Computed values

Calculations on the (010) surface of VW2Si6 (C2/m, #12) (6.7 Å slab) with DFT (PBE) yield a vacuum work function of 4.3 eV.
Calculations on the (010) surface of Hf2Ti2NbN5 (Imm2, #44) (6.6 Å slab) with DFT (PBE) yield a vacuum work function of 2.6 eV.